{"compound": "bare Al(111)", "system": "Zn atom (bonded to 7 Al of the surface) of the adsorbed product of the step ZnEt* → Zn* + Et* (earlier: ZnEt2 dissociates at its bond to Et), coverage 0.91 per nm²", "method": "PBEsol ΔSCF on r2SCAN+rVV10 geometries", "remark": "its lab check passed, but had no case like this; its calibration, in a metal, may not carry over; the product may have lower forms", "EB(Zn 2p3/2) (EF = 0, calibrated to one experimental line) [eV]": 1021.63}
{"compound": "bixbyite-phase In2O3(111) after hydroxylation, with 3.4 OH/nm² in bridging positions", "system": "Zn atom (in HOZn; bonded to O, and to 2 O of the surface) of the adsorbed product of the step O-ZnEt* + H2O → O-Zn(OH)* + C2H6 (earlier: ZnEt2 binds at O-H and loses Et as C2H6), at a coverage of 0.56/nm²", "method": "r2SCAN ΔSCF on r2SCAN+rVV10 geometries", "remark": "its lab check passed, but had no case like this; its calibration, in a metal, may not carry over; the product may have lower forms", "Zn 2p3/2 core-level binding energy (CLBE, from the surface's pre-adsorption vacuum level, aligned to one measured peak) [eV]": 1026.71}
{"compound": "fluorinated hexagonal (wurtzite) ZnO(10-10) with a surface F density of 11.9 nm⁻²", "system": "surface Zn atom (bonded to O and 2 F, and to N of the adsorbate; 0.1 Å below the adsorbate-free surface's top heavy atom) beside intact adsorbed SiMe3(NMe2), at a coverage of 0.75/nm²", "method": "r2SCAN ΔSCF on r2SCAN+rVV10 geometries", "remark": "its lab check passed, but had no case like this; the surface is metastable, as it has a lower form; its calibration, in a metal, may not carry over; a bond of the surface opens", "Zn 2p3/2 core-level binding energy (CLBE, from the surface's pre-adsorption vacuum level, aligned to one measured peak) [eV]": 1028.51}
{"compound": "clean TiN(100) surface", "system": "Zn atom (in C2H5Zn; bonded to C, and to 2 Ti of the surface) of the adsorbed product of the step ZnEt2 → ZnEt* + Et*, at a coverage of 0.86/nm²", "method": "PBEsol ΔSCF on r2SCAN+rVV10 geometries", "remark": "its lab check passed, but had no case like this; its calibration, in a metal, may not carry over; the product may have lower forms", "EB(Zn 2p3/2) (EF = 0, calibrated to one experimental line) [eV]": 1021.34}